First-principles data

According to r²SCAN, Ti2Ga2N in P-3m1 has a formation enthalpy of -1.04 eV/atom.
At the r²SCAN level, rhombohedral Al8IrRh7 in R3m, #160 shows a formation enthalpy of -0.89 eV/atom.
At the r²SCAN level, orthorhombic Hf3Zn11 in Immm, #71 shows a formation enthalpy of -0.21 eV/atom.
According to r²SCAN, orthorhombic O5Sr3Zn2 in Ccce, #68 has a formation enthalpy of -2.42 eV/atom.
At the r²SCAN level, cubic LiRh4Sb3TeV3 in P-43m, #215 shows a formation enthalpy of -0.49 eV/atom.
At the r²SCAN level, rhombohedral Hf7Mg3N14Na3Ta in R3, #146 shows a formation enthalpy of -1.54 eV/atom.
According to r²SCAN, orthorhombic ordered Rb0.75Li0.25Ge0.5Si0.5 in Pnma, #62 has a formation enthalpy of -0.23 eV/atom.
At the r²SCAN+rVV10 level, tetragonal Cu3Sb2 in P4/nmm, #129 shows a formation enthalpy of 0.09 eV/atom.